Simulation summary

crystal	space group	system	functional	remark	result
cubic Y2O3	Ia-3	oxygen divacancy, ground-state structure at each charge state q	DD-r2SCAN	a doubtful electronic state; not checked against measurements	lowest principal value of the force dipole tensor at defect charge q = 0 (positive when it dilates the crystal) 0.9 eV; intermediate principal elastic dipole component, charge 0 (sign convention: positive = expansive) 2.7 eV; maximum eigenvalue of the elastic dipole tensor P_ij for q = 0 (positive = expansive) 3.3 eV
beta-Si3N4	P63/m	interstitial Zr, in the lowest form on its migration path	HSE06	the supercell may bias an open shell's anisotropy; not checked against measurements	lowest of the three principal elastic dipole components, charge +2, Fermi level pinned to the VBM (positive = lattice dilation) 3.9 eV; middle principal elastic dipole moment at charge +2, Fermi level at VBM (sign convention: positive expands the crystal) 10.1 eV; largest principal elastic dipole component, q = +2, Fermi level referenced to and set at the VBM (positive sign for lattice dilation) 10.1 eV
HfO2	Pca2_1	hydrogen interstitial, in the lowest-energy configuration along its migration path	r2SCAN	not checked against measurements	lowest of the three principal elastic dipole components, charge -1, Fermi level pinned to the VBM (positive = lattice dilation) -0.7 eV; middle principal elastic dipole moment at charge -1, Fermi level at VBM (sign convention: positive expands the crystal) 6.7 eV; largest principal elastic dipole component, q = -1, Fermi level referenced to and set at the VBM (positive sign for lattice dilation) 9.2 eV
argutite (GeO2)	-	germanium–oxygen divacancy, ground-state structure at each charge state q	DD-r2SCAN	not checked against measurements	lowest of the three principal elastic dipole components, charge -2, Fermi level pinned to the VBM (positive = lattice dilation) 2.0 eV; middle principal elastic dipole moment at charge -2, Fermi level at VBM (sign convention: positive expands the crystal) 7.5 eV; largest principal elastic dipole component, q = -2, Fermi level referenced to and set at the VBM (positive sign for lattice dilation) 18.0 eV
Si	-	nitrogen on a lattice site next to the nitrogen interstitial, ground-state structure at each charge state q	HSE06	-	lowest principal value of the force dipole tensor at defect charge q = 0 (positive when it dilates the crystal) -22.4 eV; intermediate principal elastic dipole component, charge 0 (sign convention: positive = expansive) -9.6 eV; maximum eigenvalue of the elastic dipole tensor P_ij for q = 0 (positive = expansive) -5.3 eV
4H-SiC	P6_3mc	nitrogen replacing carbon, ground-state structure at each charge state q	r2SCAN	not checked against measurements	lowest of the three principal elastic dipole components, charge +1, Fermi level pinned to the VBM (positive = lattice dilation) -7.1 eV; middle principal elastic dipole moment at charge +1, Fermi level at VBM (sign convention: positive expands the crystal) -2.2 eV; largest principal elastic dipole component, q = +1, Fermi level referenced to and set at the VBM (positive sign for lattice dilation) -2.2 eV
hexagonal La2O3	P-3m1	Y on La's site next to a vacancy of La, in the lowest form on its migration path	HSE06	a rival form or path lies close; not checked against measurements	lowest of the three principal elastic dipole components, charge -3, Fermi level pinned to the VBM (positive = lattice dilation) 2.2 eV; middle principal elastic dipole moment at charge -3, Fermi level at VBM (sign convention: positive expands the crystal) 6.0 eV; largest principal elastic dipole component, q = -3, Fermi level referenced to and set at the VBM (positive sign for lattice dilation) 7.4 eV
MgO	-	platinum replacing magnesium, ground-state structure at each charge state q	HSE06	the supercell may bias an open shell's anisotropy; not checked against measurements	lowest of the three principal elastic dipole components, charge +1, Fermi level pinned to the VBM (positive = lattice dilation) 2.6 eV; middle principal elastic dipole moment at charge +1, Fermi level at VBM (sign convention: positive expands the crystal) 2.6 eV; largest principal elastic dipole component, q = +1, Fermi level referenced to and set at the VBM (positive sign for lattice dilation) 10.5 eV
c-BAs	-	vacancy on the boron sublattice, ground-state structure at each charge state q	r2SCAN	the spin is unsure; not checked against measurements	lowest of the three principal elastic dipole components, charge -1, Fermi level pinned to the VBM (positive = lattice dilation) -4.3 eV; middle principal elastic dipole moment at charge -1, Fermi level at VBM (sign convention: positive expands the crystal) -4.3 eV; largest principal elastic dipole component, q = -1, Fermi level referenced to and set at the VBM (positive sign for lattice dilation) 4.8 eV
Ge	-	zirconium on a lattice site, ground-state structure at each charge state q	r2SCAN	-	lowest principal value of the force dipole tensor at defect charge q = 0 (positive when it dilates the crystal) -7.0 eV; intermediate principal elastic dipole component, charge 0 (sign convention: positive = expansive) 7.7 eV; maximum eigenvalue of the elastic dipole tensor P_ij for q = 0 (positive = expansive) 7.7 eV
bixbyite In2O3	Ia-3	Si on In's site next to a vacancy of O, in its lowest form at each charge	r2SCAN	not checked against measurements	lowest of the three principal elastic dipole components, charge +3, Fermi level pinned to the VBM (positive = lattice dilation) -10.9 eV; middle principal elastic dipole moment at charge +3, Fermi level at VBM (sign convention: positive expands the crystal) -2.2 eV; largest principal elastic dipole component, q = +3, Fermi level referenced to and set at the VBM (positive sign for lattice dilation) 2.7 eV
wurtzite GaN	P63mc	interstitial Rh, in its lowest form at each charge	r2SCAN	not checked against measurements	lowest principal value of the force dipole tensor at defect charge q = 0 (positive when it dilates the crystal) 23.0 eV; intermediate principal elastic dipole component, charge 0 (sign convention: positive = expansive) 25.0 eV; maximum eigenvalue of the elastic dipole tensor P_ij for q = 0 (positive = expansive) 28.0 eV
BN	F-43m	interstitial Co, in the lowest form on its migration path	HSE06	a rival form or path lies close; not checked against measurements	lowest principal value of the force dipole tensor at defect charge q = 0 (positive when it dilates the crystal) 17.7 eV; intermediate principal elastic dipole component, charge 0 (sign convention: positive = expansive) 51.9 eV; maximum eigenvalue of the elastic dipole tensor P_ij for q = 0 (positive = expansive) 51.9 eV
tetragonal MoSi2	-	silver replacing molybdenum	RPBE	not checked against measurements	lowest principal elastic dipole moment (positive sign: defect expands the lattice) 5.6 eV; middle principal value of the elastic dipole tensor P_ij (positive = expands the crystal) 9.4 eV; maximum eigenvalue of the elastic dipole tensor P_ij (positive = expansive) 9.4 eV
wurtzite AlN	P63mc	vacancy of N next to interstitial H, in its lowest form at each charge	r2SCAN	not checked against measurements	lowest principal value of the force dipole tensor at defect charge q = 0 (positive when it dilates the crystal) 1.0 eV; intermediate principal elastic dipole component, charge 0 (sign convention: positive = expansive) 2.4 eV; maximum eigenvalue of the elastic dipole tensor P_ij for q = 0 (positive = expansive) 3.1 eV
β-Ga2O3	C2/m	C on O's site next to Si on Ga's site, in its lowest form at each charge	DD-r2SCAN	the supercell may bias an open shell's anisotropy; not checked against measurements	lowest principal value of the force dipole tensor at defect charge q = 0 (positive when it dilates the crystal) -4.8 eV; intermediate principal elastic dipole component, charge 0 (sign convention: positive = expansive) 0.6 eV; maximum eigenvalue of the elastic dipole tensor P_ij for q = 0 (positive = expansive) 4.1 eV